Calculated properties

[DFT (PBEsol)] RuRhAl2 [P4/mmm]: a-axis lattice constant = 2.971 Å, length of lattice vector c = 5.952 Å
[DFT (PBEsol)] indium gallium aluminum nitride (InGa3Al2N6) [P-4m2], lead substituting for indium (PbIn), 1 in 4: a-axis lattice constant = 3.216 Å, length of lattice vector c = 13.68 Å, average of the 4 shortest interatomic distances from the doping site = 2.227 Å, change in average atomic volume = 1.017 %
[r2SCAN meta-GGA] ZrV2CN2 [P3m1], sulfur substituting for nitrogen (S_N) (next to 3 V and 3 Zr), 12.5% S: a-axis lattice constant = 3.096 Å, length of lattice vector c = 7.588 Å, average of the 6 shortest interatomic distances from the doping site = 2.441 Å, change in average atomic volume = 5.698 %
[rev-vdW-DF2] NbSnS2Se2 [P3m1], tantalum substituting for niobium (TaNb), 1 in 4: a-axis lattice constant = 3.598 Å, length of lattice vector c = 12.20 Å, average of the 6 shortest interatomic distances from the doping site = 2.566 Å, change in average atomic volume = 0.154 %
[rev-vdW-DF2] ordered GeS0.5Se0.5 [Pmn21], under +2.4% of biaxial strain in the (010) plane (on the ordered crystal's own axes): a-axis lattice constant = 3.877 Å, unit-cell parameter b = 10.65 Å, length of lattice vector c = 4.458 Å
[PBE+D3(BJ)] hafnium titanium sulfide (Hf2TiS6) [C2/m], iodine substituting for sulfur (IS) (next to 2 Hf and 1 Ti), 1 in 18: a-axis lattice constant = 13.16 Å, unit-cell parameter b = 3.539 Å, length of lattice vector c = 8.482 Å, average of the 3 shortest interatomic distances from the doping site = 2.882 Å, change in average atomic volume = 3.590 %
[DFT (PBEsol)] Mg4CdO5 [Immm]: a-axis lattice constant = 3.040 Å, unit-cell parameter b = 4.359 Å, length of lattice vector c = 15.39 Å, mass per unit volume = 4.717 g cm⁻³, average nearest-neighbor distance ⟨d_NN⟩ = 2.102 Å, mean bond length at the Cd site for 6-fold coordination = 2.270 Å
[DFT (PBE)] GaBP2 [P-4m2]: a-axis lattice constant = 3.503 Å, length of lattice vector c = 5.183 Å, mass per unit volume = 3.719 g cm⁻³, average nearest-neighbor distance ⟨d_NN⟩ = 2.122 Å, mean bond length at the P site for 4-fold coordination = 2.186 Å
[DFT (PBE)] Ga2Ge2O7 [C2/c]: a-axis lattice constant = 7.384 Å, unit-cell parameter b = 8.105 Å, length of lattice vector c = 9.966 Å, mass per unit volume = 4.755 g cm⁻³, average nearest-neighbor distance ⟨d_NN⟩ = 1.779 Å, β (conventional cell) = 111.7 °
[DFT (PBEsol)] cesium copper titanium selenide (Cs2Cu2TiSe4) [P42/mcm], manganese substituting for copper (MnCu), 1 in 8: a-axis lattice constant = 5.787 Å, length of lattice vector c = 14.26 Å, average of the 4 shortest interatomic distances from the doping site = 2.478 Å, change in average atomic volume = 0.540 %
[PBE+D3(BJ)] Pt2Se3Te, sheet: a-axis lattice constant = 3.816 Å, unit-cell parameter b = 6.602 Å, average nearest-neighbor distance ⟨d_NN⟩ = 2.562 Å, thickness between the outermost atoms = 7.688 Å, mean bond length at the Se site for 3-fold coordination = 2.552 Å
[r2SCAN meta-GGA] Ga2Te5 [I4/m]: a-axis lattice constant = 8.147 Å, length of lattice vector c = 6.919 Å; vs measured: a = 7.913, c = 6.848 Å (tetragonal)